Simulation summary

At the WC level, rock-salt gallium(III) antimonide shows a volume of 23.2 Å^3/atom.